compound; theory; length of the W-O bond to the dissociating ligand before dissociation [Å]; Wiberg-Mayer bond order to the leaving group (total); inverse compliance constant of the breaking bond [N/m]; q_Bader(leaving ligand) in the reactant [e]; vertical bond dissociation energy, electronic energy only [kJ mol⁻¹]
gas-phase reaction WCl4(OH)2 → WCl4(OH) + OH; PBE0-D3(BJ); 1.841; 1.10; 449; -0.43; 418
the gas-phase reaction WO2 → WO + O; PBE0-D3(BJ); 1.678; 2.07; 946; -0.86; 658
gas-phase reaction W(NtBu)2(OEt)2 → W(NtBu)2(OEt) + OEt; PBE0-D3(BJ); 1.887; 0.84; 399; -0.58; 452